{"compound": "a-InGaZnO₄ cooled at a rate of 270 × 10¹² K/s", "system": "O atom (of those within 4 Å) whose 1s level changes most at an O vacancy (charge +2)", "method": "HSE06 on r2SCAN geometries", "remark": "such values missed their lab check; a learned potential made the glass; some sites aren't minima in HSE06; some sites include a lasting rearrangement of the glass", "¹⁷O NMR quadrupolar coupling magnitude abs(C_Q), averaged over 32 sites [MHz]": 4.25, "unsigned ¹⁷O QCC (C_Q), min. over 32 sites [MHz]": 0.97, "largest absolute ¹⁷O NQCC (C_Q) of 32 oxygen sites [MHz]": 7.35, "1σ dispersion in the magnitude of C_Q (e²qQ/h) for ¹⁷O over 32 sites [MHz]": 1.82, "mean abs(C_Q) of ¹⁷O bonded to 2 In and 1 Ga (4 sites) [MHz]": 6.18, "mean abs(C_Q) of ¹⁷O bonded to 2 In and 2 Zn (3 sites) [MHz]": 2.44}